Cl4Cs3Rb (Cmmm, #65) by r²SCAN+rVV10 → distance to the next valence band 0.00 eV
Ni13O42Sr18 (P1, #1) by HSE06 hybrid DFT → calculated least direct gap 2.30 eV
Ag5YZn2 (Immm, #71) by r2SCAN meta-GGA → interband ε2 (3 eV) 5.0, interband ε2 (5 eV) 5.9
F3O2Pd2 (C2/c, #15) by r2SCAN meta-GGA (remark: metallic, and in good metals electrons carry most of the heat) → bulk over shear modulus 2.65, longitudinal sound speed 5.28 km/s, transverse sound speed 2.65 km/s, mean sound speed 2.97 km/s, Debye temperature 393 K, minimum lattice thermal conductivity 1.2 W/(m K)
Al12GeZn3 (P4/mmm, #123) by r2SCAN meta-GGA → unscreened plasma energy of free electrons 10.19 eV, least unscreened plasma energy over polarisations 9.92 eV, lowest plasmon 15.91 eV, plasmonic quality −ε1/ε2 at 633 nm 1.4, sunlight absorbed by an opaque piece 10 %, daylight through a 10 nm film 7 %
CoIrNi4 (P-1, #2) by r2SCAN meta-GGA → net moment 0.98 μB per atom
Ag3Ge2SiY3 (P-62m, #189) by r2SCAN meta-GGA → bulk modulus 92 GPa
ClF3Ni (P1, #1) by r²SCAN+U+rVV10 → volume 16.0 Å³ per atom
Ag2FPd (P4/mmm, #123) by r2SCAN meta-GGA → volume 14.6 Å³ per atom
BiCdO2Br (P21/m) by r²SCAN+rVV10 → mean Bader charge (Bi) 1.84 e, mean Bader charge (Cd) 1.26 e, mean Bader charge (O) -1.23 e, mean Bader charge (Br) -0.65 e
TcTiW (Cmcm, #63) by r2SCAN meta-GGA → absorption of a small sphere in water (400 to 700 nm) 7.7 μm²/μm³, absorption of a small sphere in water (700 to 1350 nm) 4.0 μm²/μm³
Co5Rh (Cmmm, #65) by r2SCAN meta-GGA → mean Bader basin volume (Co) 10.8 Å³, mean Bader basin volume (Rh) 15.1 Å³
Mo5SnV6 (Immm, #71) by r2SCAN meta-GGA → interband ε2 (3 eV) 24, interband ε2 (5 eV) 13
Cu5Pd6Pt (P2/m, #10) by r2SCAN meta-GGA → mean Bader basin volume (Pd) 15.2 Å³, mean Bader basin volume (Pt) 16.8 Å³, mean Bader basin volume (Cu) 11.1 Å³
Ba3O7RuSn (I4mm, #107) by HSE06 hybrid DFT → calculated band gap 0.00 eV
CoZn2Zr6 (P-62m, #189) by r2SCAN meta-GGA → bulk modulus 104 GPa